Calculated properties

LiCa₃YO₅ in C2 by r2SCAN => ρ_calc 3.72 g/cm3, E_hull (compound itself excluded from the hull) 41 meV per atom, cohesion energy 5.77 eV/atom
Pb2Mn2O7 in Fd-3m by r2SCAN => heat of formation -1.54 eV/atom